DFT results

Task: estimate the HSEsol result for CrFe4Co (F-43m).
Answer: density of states within about 0.2 eV of the Fermi level 0.675 states/eV per atom, spin polarisation near the Fermi level -61.14 % and largest spin moment on one atom 3.396 μB

Q: What does LDA give for MoRu (Pm-3m) (at the lattice parameters of VRu)?
A: The density of states within about 0.2 eV of the Fermi level is 1.739 states/eV per atom and the mean Fermi velocity is 3.922 10⁵ m/s.

Q: What does optB88-vdW give for Ba2Al7Sn (P-4m2)?
A: The density of states within about 0.2 eV of the Fermi level is 0.272 states/eV per atom.

Task: estimate the WC result for FeMn2Pt (P4/mmm).
Answer: density of states within about 0.2 eV of the Fermi level 1.433 states/eV per atom, mean Fermi velocity 2.977 10⁵ m/s, spin polarisation near the Fermi level 0.60 % and largest spin moment on one atom 1.267 μB